Calculated properties

- rhombohedral MoPd2 [R-3m]: OFR2 N(E) within ~0.2 eV of E_F 1.063 states/eV per atom, Fermi velocity averaged over the Fermi surface 4.148 10⁵ m/s
- tetragonal Pt5Ti3(110) slab [P4/mmm], 9.3 Å slab: r2SCAN N(E) within ~0.2 eV of E_F 0.660 states/eV per atom
- tetragonal AgCu2Mg3(110) slab [P4/mmm], 8.8 Å slab: r2SCAN+SOC (remark: doubtful) N(E) within ~0.2 eV of E_F 0.377 states/eV per atom
- U2W [I4/mmm], (100) surface, 8.5 Å film: r2SCAN N(E) within ~0.2 eV of E_F 1.976 states/eV per atom
- orthorhombic Cr5Fe3(010) slab [Cmmm], 9.9 Å slab: r2SCAN (remark: doubtful) N(E) within ~0.2 eV of E_F 0.644 states/eV per atom, degree of spin polarisation around E_F -30.57 %, largest local magnetic moment (spin contribution) 3.043 Bohr magnetons
- tetragonal PtSi(101) slab [I4/mcm], 8.0 Å slab: r2SCAN+SOC N(E) within ~0.2 eV of E_F 0.453 states/eV per atom
- CaAu2AgAl2 [P-3m1], (11-20) surface, 8.9 Å film: rMS-RPBEl N(E) within ~0.2 eV of E_F 0.417 states/eV per atom
- orthorhombic BPt2Rh [Pmmn]: SG4 N(E) within ~0.2 eV of E_F 0.700 states/eV per atom
- orthorhombic LuNi [Pnma]: SOGGA N(E) within ~0.2 eV of E_F 0.637 states/eV per atom
- hexagonal AgAl3Ge2Sc3(10-10) slab [P-62m], 5.8 Å slab: HSE06 N(E) within ~0.2 eV of E_F 0.135 states/eV per atom
- YPt4Ge [Pmma], (001) surface, 13.7 Å film: r2SCAN N(E) within ~0.2 eV of E_F 0.391 states/eV per atom
- cubic Cu2InMn [Fm-3m]: OFR2 N(E) within ~0.2 eV of E_F 0.356 states/eV per atom, Fermi velocity averaged over the Fermi surface 7.739 10⁵ m/s, degree of spin polarisation around E_F -16.53 %, largest local magnetic moment (spin contribution) 3.807 Bohr magnetons
- rhombohedral C2Ta3(10-11) slab [R-3c], 9.0 Å slab: MS-B86bl N(E) within ~0.2 eV of E_F 0.539 states/eV per atom
- tetragonal Nb4Ti4Zn(100) slab [I4/mmm], 18.7 Å slab: r2SCAN N(E) within ~0.2 eV of E_F 1.208 states/eV per atom
- PSeTi, thin (001)-oriented layer, ~12 Å thick, indexed on the ordered crystal's axes: r2SCAN N(E) within ~0.2 eV of E_F 0.348 states/eV per atom
- Rh6Zn5B [Immm], (001) surface, 6.1 Å film: vdW-DF2 N(E) within ~0.2 eV of E_F 0.904 states/eV per atom